Computed values

compound  symmetry  system  functional  result
HgP4  P21/c  (010) surface, 7.8 Å film  r2SCAN meta-GGA  surface energy 0.76 J/m²
ordered In1.5Al0.5O3  Cm  -  GGA-PBE  volume 12.7 Å³ per atom
WGeSi  C2/m  -  PET-OMAD-S (machine-learned potential)  energy of formation -0.23 eV per atom
Sr (strontium)  -  (10-10) thin film, ≈7 Å thick, Sr → La substitution at the outermost Sr sites  GGA-PBEsol  work function 2.62 eV
CdCaSi2O6  C2/c  neutral vacancy on the oxygen sublattice (site 1 of 3), cell size N_atoms = 40  r2SCAN+rVV10  calculated widest gap near the Fermi level 3.849 eV; calculated gap between filled and empty levels 3.849 eV
Al8RuTaTi2  Amm2  neutral vacancy on the aluminum sublattice (next to 6 Al, 2 Ru, 1 Ta and 3 Ti), supercell size: 36 atoms, reference: pure elements  GGA-PBE  defect formation energy 1.80 eV
IrAgTe4  P21/c  -  GGA-PBEsol  calculated band gap 0.00 eV
β-quartz beryllium fluoride (10-11) surface  -  6.6 Å thick film  GGA-PBEsol  electron affinity 2.64 eV